First-principles data

Si vacancy close to the SiO2/strained Si0.5Ge0.5(001) interface (in-plane lattice constant of Si), d = 0.6 Å from interface 1 into a-SiO2, first shell 1 Ge / 2 O / 1 Si / DFT (r2SCAN) (remark: one site in one model; one charge is only metastable; its rebonding leaves an atom further out short of a bond; not converged with the cell's size; the same calculation in HSE06 missed its lab check) / transition level above valence band of Si0.5Ge0.5 (0/-1) -0.17 eV